Simulation summary

- wet-etch step in which aqueous H2PO4⁻ breaks the Si-O bond of the SiO2 cluster model SiF3-OSiH3, extra explicit waters: 3, etchant: 1 M, mechanism: associative: ωB97M-V/SMD//B3LYP-D4 (remark: this method missed its lab check) Gibbs free energy barrier at 25 °C (largest rise from the reactants or any preceding minimum) 28.5 kJ mol⁻¹, log10 of the Eyring rate constant per bond (s⁻¹) at 25 °C and 1 M etchant 7.8
- the aqueous cleavage of the Si-N bond of Si(NH2)2(OH)-NH2 (a cluster model of silicon nitride) by H3PO4, 3 further explicit waters, etchant at 1 mol/L, associative path: r²SCAN-D4/SMD//B3LYP-D4 (remark: this method missed its lab check; ωB97M-V's Si-N barriers are far below those from measured etch rates) Gibbs free energy barrier at 25 °C (largest rise from the reactants or any preceding minimum) 43.8 kJ mol⁻¹, log10 of the Eyring rate constant per bond (s⁻¹) at 25 °C and 1 M etchant 5.1
- aqueous cleavage of the Si-C bond of Si(OH)3-CH2SiH3 (a cluster model of SiC or SiCO) by HF with H3O⁺, 3 further explicit waters, etchant at 1 mol/L, its parts already together, dissociative path: ωB97M-V/C-PCM//B3LYP-D4 (remark: this method missed its lab check) Gibbs free energy barrier at 25 °C (largest rise from the reactants or any preceding minimum) 151.6 kJ mol⁻¹, common logarithm of the transition-state theory (TST) rate per bond per second with 1 molar pre-associated etchant at 25 °C -13.8
- the aqueous cleavage of the Ge-Ge bond of Ge(GeH3)2(OH)-GeH3 (a cluster model of germanium) by F⁻, 3 further explicit waters, etchant at 1 mol/L, direct path with no adduct: PBE0-D3(BJ)/SMD//B3LYP-D4 (remark: this method missed its lab check; ωB97M-V's barriers for Ge and SiGe are far above those from measured etch rates) Gibbs free energy barrier at 25 °C (largest rise from the reactants or any preceding minimum) 129.1 kJ mol⁻¹, log10 of the Eyring rate constant per bond (s⁻¹) at 25 °C and 1 M etchant -9.8